## O8P4SrV2 (C2/m)
r2SCAN+U results
density: 3.14 g cm⁻³
energy relative to competing phases: 286 meV atom⁻¹

## Ba2MgN2 (Ibam)
r2SCAN results
total magnetic moment per atom: 0.00 μB per atom

## MoF3 (R-3c)
HSE06 results
calculated E_g^dir: 4.09 eV
density: 4.04 g cm⁻³
observed: density = 4.64 g/cm³

## KMo2Br5F2 (C2)
HSE06 results
calculated E_g^dir: 3.49 eV

## Ir2ScTa (P4_2/mmc)
PBE results
calculated VBM–CBM gap: 0.00 eV

## HgInTe4Tl (I-4)
r2SCAN+rVV10 results
volume: 35.4 Å^3/atom

## skutterudite iridium triphosphide
r2SCAN results
total magnetic moment per atom: 0.00 μB per atom

## Ag3Au5S4 (P-1)
r2SCAN+rVV10 results
energy relative to competing phases: 9 meV atom⁻¹

## AgF6Tl (P4/mnc)
r2SCAN results
heat of formation: -1.56 eV/atom

## Ba3Fe2O9Ru (P-3m1)
r2SCAN results
largest atomic magnetic moment: 3.77 Bohr magnetons
μ_0M_s: 0.25 T
energy by which FM order is favored over the best competing order: -54.7 meV per magnetic atom

## NbReO4Cl4 (Amm2)
r2SCAN+rVV10 results
volume: 20.8 Å^3/atom

## Li2ReO3 (P4/mmm)
r2SCAN linear response, Monte Carlo results
antiferromagnetic ordering temperature T_N from linear-response exchange parameters: 1190 K